Simulation summary

At the HSE level, a fluorine–boron defect pair (F_i–B_C) in 4H-SiC (4H polytype, charge -1, spin 1/2, on the quasi-cubic site of C, about Cs symmetry, nucleus: B with 4 Si at 1.91 to 2.03 Å and 1 F at 2.14 Å, part of the defect and with the most spin) (remark: this charge is never the stable one; in a test radical the isotropic part was over 25% off the all-electron value) shows a principal ¹¹B hyperfine value (smallest in size) of -1.10 MHz, a principal ¹¹B hyperfine value (middle in size) of -2.77 MHz, a principal ¹¹B hyperfine value (largest in size) of 88.4 MHz and a core-polarization part of the isotropic ¹¹B hyperfine coupling of -39.8 MHz.
At the HSE level, a boron–aluminum defect pair (B_Si–Al_Si) in sinoite (Si2N2O) (charge -1, spin 1/2, about C1 symmetry, nucleus: B with 1 O at 1.46 Å and 3 N at 1.57 to 1.62 Å, part of the defect, 1.62 Å from the atom with the most spin) (remark: in a test radical the isotropic part was over 25% off the all-electron value) shows a principal ¹¹B hyperfine value (smallest in size) of -10.5 MHz, a principal ¹¹B hyperfine value (middle in size) of -16.5 MHz, a principal ¹¹B hyperfine value (largest in size) of -17.8 MHz and a core-polarization part of the isotropic ¹¹B hyperfine coupling of 1.91 MHz.
According to HSE, a hydrogen–boron defect pair (H_i–B_N) in h-BN (at the measured lattice, charge 0, spin 1/2, about Cs symmetry, nucleus: B with 3 N at 1.44 to 1.45 Å, 3.96 Å from the atom with the most spin, mean of 2 alike) (remark: in a test radical the isotropic part was over 25% off the all-electron value) has a principal ¹¹B hyperfine value (smallest in size) of 7.15 MHz, a principal ¹¹B hyperfine value (middle in size) of 7.59 MHz, a principal ¹¹B hyperfine value (largest in size) of 11.5 MHz and a core-polarization part of the isotropic ¹¹B hyperfine coupling of -0.81 MHz.